First-principles data

Formula	Method	Remark	Dissociation constant (pKa, 25 °C)
[BiF(H2O)7]²⁺ = [BiF(OH)(H2O)3]⁺ + 3 H2O + H⁺ (aqueous)	ωB97M-V/C-PCM//B3LYP-D4 with no outer waters and a literature proton hydration energy	the same calculation in ωB97M-V/SMD missed its lab check	-2.8